{"formula": "(111)-oriented cubic thorium oxide surface", "xc": "r2SCAN+rVV10", "ionization energy [eV]": 6.21}
{"formula": "CN₄Si₂", "sg": "Aea2", "xc": "r2SCAN meta-GGA", "E_form [eV per atom]": -0.77}